{"formula": "reaction Al(C2H5)(hfac)* → Al(hfac)* + C2H5* on Al-terminated θ-CuAl2(001)", "case": "hfac: hexafluoroacetylacetonate", "xc": "RPBE//rev-vdW-DF2", "remark": "this method puts whole depositions too far uphill", "reaction energy (each species adsorbed separately) [eV]": 0.97}
{"formula": "a-In–Ga–Zn–O with cation ratio In:Ga:Zn = 1:3:2", "case": "Ga atom (bonded to 4 O; 3.94 Å from the defect) at interstitial H (charge -1; as H on metal; nearest metals Ga at 1.5 Å, Zn at 2.6 Å, Ga at 3.0 Å, Ga at 3.0 Å and Ga at 3.1 Å)", "xc": "HSE06 on r2SCAN geometries", "remark": "such values missed their lab check; a learned potential made the glass; usually not the lowest form at this charge", "quadrupole coupling C_Q of ⁷¹Ga [MHz]": -20.5}
{"formula": "gas-phase reaction GaMe2(hmds) → GaMe2 + hmds", "case": "hmds: bis(trimethylsilyl)amido", "xc": "a collision-limit estimate on PBE0-D3(BJ)", "remark": "not checked against measurements", "log10 of an upper bound on the high-pressure rate constant in s⁻¹ (200 °C)": -22.1, "log10 of an upper bound on the high-pressure rate constant in s⁻¹ (300 °C)": -14.7, "log10 of an upper bound on the high-pressure rate constant in s⁻¹ (400 °C)": -9.5}
{"formula": "wurtzite GaN with Zn on 8.33% of the cation sites and Ge on 8.33% of the cation sites", "case": "stress-free, one quasi-random Ga40Zn4Ge4N48 cell, single domain", "xc": "DFT (r2SCAN)", "remark": "not checked against measurements", "elastic constant C11 [GPa]": 351, "elastic constant C12 [GPa]": 130, "elastic constant C13 [GPa]": 94, "elastic constant C33 [GPa]": 383, "elastic constant C44 [GPa]": 94}